Computed values

Crystal & Symmetry & Method & Remark & Result \\
\hline
Y$_3$ZrRh$_4$ & P4/mmm, tetragonal & SCAN & doubtful: the k-mesh, or the interpolation on it, may be too coarse & density of electronic states g(E) within roughly 0.2 eV on either side of the Fermi level 0.465 states/eV per atom \\
BaLaO & P4/nmm, tetragonal & MACE-MPA-0 (machine-learned potential) & - & formation energy per atom -1.96 eV atom⁻¹ \\